Simulation summary

r2SCAN+rVV10 predicts that a Ga atom (bonded to 3 I, and to O of the surface) of intact adsorbed GaI3 on α-cristobalite SiO2(101) surface with 4.9 single silanol groups per nm² (coverage 0.61 per nm²) has a length of the shortest gallium–iodine bond of 2.48 angstrom, a max. Ga-I bond distance of 2.55 angstrom, an adsorbate–substrate bond distance d(Ga–O) of 2.02 angstrom and a Δz above the uppermost heavy atom of the adsorbate-free surface of 1.9 angstrom.